Calculated properties

1. CrCaTlF6 (Imma, No. 74): r²SCAN+U EFG V_zz (Tl) 3.49 ×10²¹ V/m², quadrupole asymmetry parameter for thallium 0.35, EFG V_zz (Ca) 4.71 ×10²¹ V/m², quadrupole asymmetry parameter for calcium 0.95, size of the Ca NMR quadrupolar coupling C_Q 4.65 MHz, highest zero-field quadrupole resonance frequency of the Ca nuclei 0.898 MHz
2. MnTiAs2 (P-3m1, No. 164): r2SCAN modulus of rigidity 62.8 GPa, Young's modulus 153 GPa, transverse contraction ratio 0.22, ρ 6.02 g/cc, bulk modulus of elasticity 89.8 GPa, universal anisotropic index 0.40
3. ordered CaMg1.5Zn0.5 (R-3m, No. 166): r2SCAN unscreened Drude plasma energy 5.37 eV, lowest of the three principal unscreened plasma energies 5.26 eV, lowest volume plasmon energy E_p 10.45 eV, −ε_1/ε_2 at 633 nm 2.7, total solar absorptance of an opaque surface 21 %, luminous transmittance T_lum for a 10 nm thin film 48 %
4. ZrHfSc3 (C2/m, No. 12): r2SCAN B_0 68 GPa
5. Cu2Nd4O7 (C2/m, No. 12): r²SCAN shifted to the HSE06 gap long-wavelength refractive index 2.13, ε_inf 4.56, n at 589 nm 2.20, Δn(λ → ∞) 0.078, refractive-index anisotropy at 589 nm 0.098, V_d 21
6. Mo2W3Nb2 (C2/m, No. 12): r2SCAN average net Bader charge per Nb atom 0.70 e, average net Bader charge per W atom -0.30 e, average net Bader charge per Mo atom -0.25 e
7. Co3La2BaO9 (Cm, No. 8): HSE06 maximum absolute site-projected moment within Co spheres 2.93 μ_B, maximum absolute site-projected moment within O spheres 0.14 μ_B
8. Ni2Mn2GeSi (Pmc2_1, No. 26): r2SCAN occupation n_3d per Mn atom 5.7, Mn 3d-band center vs. E_F (occupied states) -2.85 eV, occupation n_3d per Ni atom 8.9, Ni 3d-band center vs. E_F (occupied states) -2.52 eV, occupation n_4s per Ge atom 1.5, Ge 4s-band center vs. E_F (occupied states) -9.91 eV
9. Na4ZnO3 (Cc): r²SCAN shifted to the HSE06 gap photon energy at which the direct absorption coefficient reaches 1 μm⁻¹ 2.82 eV, calculated absorption threshold measured from the band-gap energy 0.03 eV, photon energy at which the direct absorption coefficient reaches 10 μm⁻¹ 3.80 eV, optical absorption coefficient for vertical transitions at a wavelength of 589 nm 0.00 per μm, η_max of an ideal 0.5 μm thick solar cell (direct transitions only) 6.7 %
10. La3CoGa3Si2 (P-62m): r2SCAN volume dependence of the magnetic moment, ∂ln m/∂ln V 2.85, bulk modulus of elasticity 71.6 GPa
11. Fe8Hf3Y (R3m, No. 160): r2SCAN density of states at the Fermi level 0.52 per eV per atom
12. Pd2SmSi (Pnma, No. 62): r2SCAN free-carrier plasma frequency 2.33 eV, Fermi-surface rms average of v_F 3.13 ×10⁵ m/s, electrical resistivity times electron MFP 30.4 ×10⁻¹⁶ Ω m², min. plasma freq. 1.73 eV, plasma frequency along the direction where it is highest 2.67 eV, product of resistivity and electron mean free path along the most favourable axis 23.5 ×10⁻¹⁶ Ω m²
13. V5Cr4Rh (P4/mmm): r2SCAN B_0 141 GPa
14. Zn3RhY4 (P4/mmm, No. 123): r2SCAN occupation n_4d per Y atom 2.4, Y 4d-band center vs. E_F (occupied states) -1.89 eV, occupation n_4d per Rh atom 8.4, Rh 4d-band center vs. E_F (occupied states) -2.35 eV, occupation n_3d per Zn atom 9.9, Zn 3d-band center vs. E_F (occupied states) -7.24 eV
15. Ga9Ir2 (P2_1/c, No. 14): r2SCAN B_0 108 GPa
16. ScBaSi (P4/nmm, No. 129): r2SCAN mean Bader atomic volume of barium 32.8 Å3, mean Bader atomic volume of scandium 13.5 Å3, mean Bader atomic volume of silicon 41.7 Å3